Simulation summary

1. 4H-carborundum (space group P6<sub>3</sub>mc), complex of a silicon antisite on the carbon site and a vanadium atom occupying a silicon lattice site, 4H polytype, charge state -1, C_3v symmetry: HSE06 at r2SCAN's lattice average Si–Si bond length over 3 bonds to the defect Si 2.174 Å